Simulation summary

compound; symmetry; theory; result
beta-lithium iron phosphate; -; r2SCANh; "band gap by r2SCANh 2.97 eV; excess of the least direct gap over the band gap by r2SCANh 0.07 eV"
barium manganese fluoride; Cmc2_1, #36; r2SCANh; "band gap by r2SCANh 4.71 eV; excess of the least direct gap over the band gap by r2SCANh 0.01 eV"
As1 Fe2 O5; C2/c, #15; r2SCANh; band gap by r2SCANh 0.70 eV
NaY2FeO4; P-3m1; r2SCANh; "band gap by r2SCANh 1.12 eV; excess of the least direct gap over the band gap by r2SCANh 0.00 eV"
vanadium(III) bromide; P-1, #2; r2SCANh; "band gap by r2SCANh 1.78 eV; excess of the least direct gap over the band gap by r2SCANh 0.00 eV"